MACE-MPA-0 (machine-learned potential) run on PbB2ZrO6 in R-3, neutral vacancy on the oxygen sublattice, vs. pure elements, 30 atoms/cell finished: defect formation enthalpy ΔH_f = 6.44 eV
r2SCAN run on Pt2CuGa in P4/mmm, neutral copper antisite on the platinum site, vs. pure elements, 32 atoms/cell finished: defect formation enthalpy ΔH_f = 0.67 eV